Ge dangling bond (backed by three Si) with added H near the interface of SiO2 on relaxed Si0.75Ge0.25(001), at a depth of 0.6 Å in the Si0.75Ge0.25 from interface 2
functional: HSE06
remark: one site in one model; a lower structure may be missing; this method missed its lab check
binding energy (positive if bound) relative to interstitial H 8.6 Å into the Si0.75Ge0.25 (Fermi level at the VBM of Si0.75Ge0.25): 1.90 eV
binding energy (positive if bound) relative to interstitial H 8.6 Å into the Si0.75Ge0.25 (Fermi level at mid-gap of Si0.75Ge0.25): 2.40 eV
binding energy (positive if bound) relative to interstitial H 8.6 Å into the Si0.75Ge0.25 (Fermi level at the CBM of Si0.75Ge0.25): 1.63 eV